Compound  Symmetry  Theory  Remark  Formation energy per atom [eV per atom]
Li₂V₂SeS₅  P1  GGA-PBEsol  doubtful: it relaxed to a cell whose proportions differ from the given one's by over 8%  -0.75
ZrRu6Si4  P-6m2  MACE-MPA-0 (machine-learned potential)  -  -0.61